First-principles data

| Compound | Theory | Remark | Result |
|---|---|---|---|
| In0.375Ga0.625As0.8125Sb0.1875–Al0.75Ga0.25As0.3125Sb0.6875 heterointerface grown on InP(001) | HSE06 with spin–orbit coupling | - | conduction band offset E_c(second layer) − E_c(first layer) 0.866 eV; valence band offset E_v(first layer) − E_v(second layer) -0.0789 eV; calculated band gap E_g of the first layer 0.505 eV; calculated band gap E_g of the second layer 1.29 eV |
| Ge0.75Si0.25–Ge0.0625Si0.9375 heterointerface grown on Si0.75Ge0.25(001) | HSE06 with spin–orbit coupling | - | conduction band offset E_c(second layer) − E_c(first layer) -0.381 eV; valence band offset E_v(first layer) − E_v(second layer) 0.631 eV; calculated band gap E_g of the first layer 0.728 eV; calculated band gap E_g of the second layer 0.978 eV |
| Cd0.5625Zn0.4375Se–Cd0.3125Mg0.6875S0.0625Se0.9375 heterointerface grown on Zn0.3125Cd0.6875Se(001) | HSE06 with spin–orbit coupling | - | conduction band offset E_c(second layer) − E_c(first layer) 0.554 eV; valence band offset E_v(first layer) − E_v(second layer) 0.526 eV; calculated band gap E_g of the first layer 1.64 eV; calculated band gap E_g of the second layer 2.72 eV |
| Ge0.15625Si0.84375–Ge0.1875Si0.8125 heterointerface grown on Si0.75Ge0.25(001) | HSE06 with spin–orbit coupling | - | conduction band offset E_c(second layer) − E_c(first layer) 0.0176 eV; valence band offset E_v(first layer) − E_v(second layer) -0.0199 eV; calculated band gap E_g of the first layer 1.01 eV; calculated band gap E_g of the second layer 1.01 eV |
| Al0.3125In0.6875P–Zn0.8125Mg0.1875S0.1875Se0.8125 heterointerface grown on Ge(110) | HSE06 with spin–orbit coupling | this method failed a lab check: barrier for electrons | conduction band offset E_c(second layer) − E_c(first layer) -0.0915 eV |
| InSb0.0625As0.9375–In0.1875Al0.0625Ga0.75Sb heterointerface grown on GaSb(001) | HSE06 with spin–orbit coupling | - | conduction band offset E_c(second layer) − E_c(first layer) 0.857 eV; valence band offset E_v(first layer) − E_v(second layer) -0.551 eV; calculated band gap E_g of the first layer 0.208 eV; calculated band gap E_g of the second layer 0.514 eV |
| Ge/Si0.875Ge0.0625Sn0.0625 on Ge0.9Sn0.1(110) | HSE06 with spin–orbit coupling | - | conduction band offset E_c(second layer) − E_c(first layer) -0.166 eV; valence band offset E_v(first layer) − E_v(second layer) 0.403 eV; calculated band gap E_g of the first layer 0.429 eV; calculated band gap E_g of the second layer 0.666 eV |
| Ga0.5625In0.4375As–Al0.6875In0.3125As heterointerface grown on In0.375Ga0.625As(001) | HSE06 with spin–orbit coupling | - | conduction band offset E_c(second layer) − E_c(first layer) 0.768 eV; valence band offset E_v(first layer) − E_v(second layer) 0.360 eV; calculated band gap E_g of the first layer 0.723 eV; calculated band gap E_g of the second layer 1.85 eV |
| In0.5Al0.125Ga0.375As/InAs0.125P0.875 on InP(001) | HSE06 with spin–orbit coupling | - | conduction band offset E_c(second layer) − E_c(first layer) 0.123 eV; valence band offset E_v(first layer) − E_v(second layer) 0.286 eV; calculated band gap E_g of the first layer 0.825 eV; calculated band gap E_g of the second layer 1.23 eV |
| In0.3125Ga0.6875As0.0625Sb0.9375/Al0.75Ga0.25As0.0625Sb0.9375 on GaSb(001) | HSE06 with spin–orbit coupling | - | conduction band offset E_c(second layer) − E_c(first layer) 0.649 eV; valence band offset E_v(first layer) − E_v(second layer) 0.451 eV; calculated band gap E_g of the first layer 0.311 eV; calculated band gap E_g of the second layer 1.41 eV |
| CdSe/ZnSe0.3125Te0.6875 on ZnTe(001) | HSE06 with spin–orbit coupling | - | conduction band offset E_c(second layer) − E_c(first layer) 0.926 eV; valence band offset E_v(first layer) − E_v(second layer) -0.665 eV; calculated band gap E_g of the first layer 1.38 eV; calculated band gap E_g of the second layer 1.64 eV |
| GaP0.0625As0.9375–Al0.8125In0.1875P heterointerface grown on GaAs(001) | HSE06 with spin–orbit coupling | - | conduction band offset E_c(second layer) − E_c(first layer) -0.170 eV; valence band offset E_v(first layer) − E_v(second layer) 0.855 eV; calculated band gap E_g of the first layer 1.35 eV; calculated band gap E_g of the second layer 2.04 eV |
| PbTiO3/NaTa0.5Sb0.5O3 on NdGaO3(001) | a dielectric-dependent hybrid with spin–orbit coupling | this method failed a lab check: barrier for electrons | conduction band offset E_c(second layer) − E_c(first layer) 1.19 eV |
| Zn0.3125Hg0.6875Te–Hg0.375Cd0.1875Mg0.4375Te heterointerface grown on CdTe(001) | HSE06 with spin–orbit coupling | - | conduction band offset E_c(second layer) − E_c(first layer) 0.580 eV; valence band offset E_v(first layer) − E_v(second layer) 0.452 eV; calculated band gap E_g of the first layer 0.176 eV; calculated band gap E_g of the second layer 1.21 eV |
| Al0.625Ga0.375N/In0.125Ga0.875N on Al0.625Ga0.375N(0001) | HSE06 with spin–orbit coupling | - | conduction band offset E_c(second layer) − E_c(first layer) -1.16 eV; calculated band gap E_g of the first layer 4.61 eV; calculated band gap E_g of the second layer 2.73 eV |
| Ga0.5625In0.4375P–Ge heterointerface grown on GaAs(110) | HSE06 with spin–orbit coupling | this method failed a lab check: barrier for electrons | conduction band offset E_c(second layer) − E_c(first layer) -0.228 eV |